First-principles data

HSE06 on r2SCAN geometries predicts that an O atom (bonded to 3 In at 2.04 to 2.15 Å) in a-InGaZnO₄ (cooling rate 270 K/ps) (quenched, defect-free, sample ID 8) (remark: such values missed their lab check; a learned potential made the glass) has a NQCC C_Q for ¹⁷O of 4.63 MHz.